{"compound": "ordered Hf0.5Zr0.25Ti0.25O2", "space_group": "P-4m2, tetragonal", "method": "SevenNet-l3i5 (machine-learned potential)", "V/N [Å^3/atom]": 11.1}
{"compound": "ordered Ga0.6Al0.4As0.8P0.2", "space_group": "R3m, rhombohedral", "method": "r2SCAN+D4", "electron effective mass [m_0]": 0.13}
{"compound": "CdCu5O6", "space_group": "Cm, monoclinic", "method": "PBEsol", "mean bond length between the Cu site and its 4 nearest neighbours [angstrom]": 1.941}
{"compound": "ZrHfSiGe", "space_group": "Pm", "method": "revPBE", "remark": "doubtful: it includes the strain energy of another functional's geometry", "E_f [eV per atom]": -0.75}